We ran GGA-PBEsol on a neutral B antisite on the Pd site (13-fold site) in trigonal Pd8YCaB2 (#162) (36-atom cell, μ_i = μ_i(pure element)) and found that its formation energy is 1.75 eV. We ran WC on a neutral As vacancy defect (site 1 of 2) in monoclinic Ga4N3As (#6) (32-atom cell, μ_i = μ_i(pure element)) (remark: doubtful: it includes the strain energy of another functional's geometry) and found that its formation energy is -0.60 eV. When a neutral Zr vacancy defect in rhombohedral ZrCrCN (#160) (28-atom cell, μ_i = μ_i(pure element)) is calculated with PET-OMat-S (machine-learned potential) (remark: not the ground state), the formation energy is 5.17 eV. We ran GGA-PBEsol on a neutral Ni vacancy defect (site 2 of 4) in tetragonal Ni9Fe2Ta (#123) (48-atom cell, μ_i = μ_i(pure element)) and found that its formation energy is 1.88 eV. When a neutral Hg vacancy defect in orthorhombic SnHgBaS4 (#40) (28-atom cell, μ_i = μ_i(pure element)) is calculated with WC (remark: doubtful: it includes the strain energy of another functional's geometry), the formation energy is 3.25 eV. We ran SCAN+rVV10 on a neutral In vacancy (site 3 of 4) in In4Ga2As3Sb3 (P1) (36-atom cell, from the pure elements) (remark: doubtful: it includes the strain energy of another functional's geometry) and found that its formation energy is 3.09 eV. When a neutral In vacancy defect (next to 10 In and 2 Mg) in cubic In7Mg (#225) (supercell of 32 atoms, under magnesium-rich conditions) is calculated with DFT-LDA (remark: doubtful: it includes the strain energy of another functional's geometry), the formation energy is 0.42 eV. When a neutral Au vacancy defect (site 2 of 5) in tetragonal Au14MnMg (#123) (32-atom cell, μ_i = μ_i(pure element)) is calculated with GGA-PBEsol, the formation energy is 0.51 eV. When a neutral O vacancy defect (next to 2 Ru) in tetragonal Mo2RuVO10 (#75) (28-atom cell, μ_i = μ_i(pure element)) is calculated with SOGGA (remark: doubtful: it includes the strain energy of another functional's geometry), the formation energy is 3.67 eV. When a neutral Cu vacancy defect in tetragonal Cu2Sc2Sr3O5Se2 (#139) (28-atom cell, μ_i = μ_i(pure element)) is calculated with rVV10 (remark: doubtful: it includes the strain energy of another functional's geometry), the formation energy is -0.08 eV. We ran GGA-PBEsol on a neutral Sn vacancy (site 1 of 4) in SnSi2 (Pm) (24-atom cell, Sn-rich) and found that its formation energy is 1.80 eV. When a neutral Si interstitial in Co3Al3Si (R-3m) (28-atom cell, from the pure elements) is calculated with PET-OMat-S (machine-learned potential), the formation energy is -0.04 eV. When a neutral Ta vacancy defect in tetragonal CoTa4Si (#124) (24-atom cell, μ_i = μ_i(pure element)) is calculated with PET-MAD-S 1.6 (machine-learned potential), the formation energy is 3.62 eV. We ran MACE-MPA-0 (machine-learned potential) on a neutral Ru-on-Sc antisite (next to 1 Ga, 7 Ru and 6 Sc) in Sc4Ru3Ga (R-3m) (32-atom cell, from the pure elements) and found that its formation energy is 2.27 eV. We ran r2SCAN+SOC on a neutral Zn antisite on the In site (site 2 of 3) in tetragonal SnIn4Zn3Ba2 (#115) (30-atom cell, μ_i = μ_i(pure element)) (remark: doubtful: it includes the strain energy of another functional's geometry) and found that its formation energy is 0.61 eV. We ran GGA-PBEsol on a neutral La vacancy defect in tetragonal Ni4La2MgSb3 (#115) (30-atom cell, μ_i = μ_i(pure element)) and found that its formation energy is 3.94 eV. We ran r2SCAN+rVV10 on a neutral Ru antisite on the Mg site in orthorhombic GaNiRuMg (#47) (32-atom cell, μ_i = μ_i(pure element)) and found that its formation energy is 0.85 eV. We ran HSE on a neutral Ni antisite on the Pt site in trigonal Al3NiPt2Hf3 (#157) (27-atom cell, μ_i = μ_i(pure element)) (remark: doubtful: it includes the strain energy of another functional's geometry) and found that its formation energy is 1.54 eV. We ran PET-MAD-S 1.6 (machine-learned potential) on a neutral Si antisite on the Ta site (9-fold site) in orthorhombic Ta2Si (#62) (supercell of 24 atoms, under silicon-rich conditions) and found that its formation energy is 1.55 eV. We ran SOGGA on a neutral N interstitial in trigonal Co8MoNb3 (#156) (36-atom cell, μ_i = μ_i(pure element)) (remark: doubtful: it includes the strain energy of another functional's geometry) and found that its formation energy is -0.91 eV. When a neutral Pd vacancy (next to 4 La and 8 Pd) in LaPd6In (P4/mmm) (32-atom cell, from the pure elements) is calculated with SCAN+rVV10 (remark: doubtful: it includes the strain energy of another functional's geometry), the formation energy is 1.25 eV. When a neutral S vacancy defect (site 3 of 6) in trigonal VMo3S6Se2 (#156) (36-atom cell, μ_i = μ_i(pure element)) is calculated with DFT-LDA (remark: doubtful: it includes the strain energy of another functional's geometry), the formation energy is 3.63 eV. We ran HSE on a neutral Ga interstitial in monoclinic Ga8Ru3Y3 (#12) (28-atom cell, μ_i = μ_i(pure element)) (remark: doubtful: it includes the strain energy of another functional's geometry) and found that its formation energy is 1.49 eV. We ran r²SCAN on a neutral Si antisite on the Ge site in tetragonal WTaGe2Si2 (#123) (24-atom cell, μ_i = μ_i(pure element)) and found that its formation energy is -0.46 eV.